| Crystal | Case | Functional | Remark | Result |
|---|---|---|---|---|
| reaction Ni(tmeda)Cl2* + Al* → Ni(tmeda)Cl* + AlCl* on Al/Ni-terminated NiAl(110) | tmeda: tetramethylethylenediamine | harmonic transition-state theory on rev-vdW-DF2 | this method missed its lab check on barriers | log10 of the forward rate constant in s⁻¹ (200 °C, per site at unit coverages) 11.3; log10 of the forward rate constant in s⁻¹ (300 °C, per site at unit coverages) 11.5; log10 of the forward rate constant in s⁻¹ (400 °C, per site at unit coverages) 11.7; log10 of the backward rate constant in s⁻¹ (300 °C, per site at unit coverages) -6.0 |
| the reaction RhF* + H* → Rh* + HF* on Al/Rh-terminated RhAl(110) | - | harmonic transition-state theory on RPBE//rev-vdW-DF2 | the saddle is only one stage's, and another may be higher; DFT didn't follow the whole path | log10 of the forward rate constant in s⁻¹ (200 °C, per site at unit coverages) 6.1; log10 of the forward rate constant in s⁻¹ (300 °C, per site at unit coverages) 7.3; log10 of the forward rate constant in s⁻¹ (400 °C, per site at unit coverages) 8.1; log10 of the backward rate constant in s⁻¹ (300 °C, per site at unit coverages) 9.8 |
| surface reaction SiHF3* → SiHF2* + F* on the Ni-terminated δ-Ni2Si(100) surface (axes b < a < c) | - | harmonic transition-state theory on optB88-vdW//rev-vdW-DF2 | the same calculation in rev-vdW-DF2 missed its lab check on barriers; it probably has a faster way to split | log10 of the forward rate constant in s⁻¹ (200 °C) 4.5; log10 of the forward rate constant in s⁻¹ (300 °C) 6.0; log10 of the forward rate constant in s⁻¹ (400 °C) 7.0; log10 of the backward rate constant in s⁻¹ (300 °C, per site at unit coverages) 7.5; log10 of the reaction probability per collision from the gas (300 °C) -1.9 |
| reaction MoH2Cp2* → MoH2(Cp)* + (Cp)* on Si-terminated hexagonal MoSi2(10-11) | - | harmonic transition-state theory on r2SCAN+rVV10//rev-vdW-DF2 | the same calculation in rev-vdW-DF2 missed its lab check on barriers; DFT didn't follow the whole path | log10 of the forward rate constant in s⁻¹ (200 °C) 1.2; log10 of the forward rate constant in s⁻¹ (300 °C) 3.4; log10 of the forward rate constant in s⁻¹ (400 °C) 4.9; log10 of the backward rate constant in s⁻¹ (300 °C, per site at unit coverages) -12.9; log10 of the reaction probability per collision from the gas (300 °C) -2.5 |
| formation of AlF* and N(CH3)2* from Al(N(CH3)2)F* on the Al3Ti(110) surface terminated by aluminum | - | harmonic transition-state theory on rev-vdW-DF2 | this method missed its lab check on barriers | log10 of the forward rate constant in s⁻¹ (200 °C) 3.6; log10 of the forward rate constant in s⁻¹ (300 °C) 5.3; log10 of the forward rate constant in s⁻¹ (400 °C) 6.5; log10 of the backward rate constant in s⁻¹ (300 °C, per site at unit coverages) 8.5 |
| decomposition of surface-bound MoOI3 to surface-bound MoOI2 and iodine adatom on Mo(321) | - | harmonic transition-state theory on optB88-vdW//rev-vdW-DF2 | the same calculation in rev-vdW-DF2 missed its lab check on barriers; a pose with a barely broken bond is lower; the barrier may be too low, as DFT didn't follow the whole path | log10 of the forward rate constant in s⁻¹ (200 °C) 11.9; log10 of the forward rate constant in s⁻¹ (300 °C) 12.0; log10 of the forward rate constant in s⁻¹ (400 °C) 12.0 |
| surface reaction CH2CH* + O* ⟶ C2H2* + OH* on the Ru(10-11) slab | - | harmonic transition-state theory on r2SCAN+rVV10//rev-vdW-DF2 | the same calculation in rev-vdW-DF2 missed its lab check on barriers | log10 of the forward rate constant in s⁻¹ (200 °C, per site at unit coverages) 4.2; log10 of the forward rate constant in s⁻¹ (300 °C, per site at unit coverages) 5.8; log10 of the forward rate constant in s⁻¹ (400 °C, per site at unit coverages) 6.9; log10 of the backward rate constant in s⁻¹ (300 °C, per site at unit coverages) 4.0 |
| the reaction Al(CH3CH(CH2)CH3)2F* → Al(CH3CH(CH2)CH3)F* + CH3CH(CH2)CH3* on Al-terminated γ-TiAl(110) | - | harmonic transition-state theory on RPBE//rev-vdW-DF2 | - | log10 of the forward rate constant in s⁻¹ (200 °C) 11.7; log10 of the forward rate constant in s⁻¹ (300 °C) 11.8; log10 of the forward rate constant in s⁻¹ (400 °C) 12.0; log10 of the backward rate constant in s⁻¹ (300 °C, per site at unit coverages) 8.6; log10 of the reaction probability per collision from the gas (300 °C) -4.3 |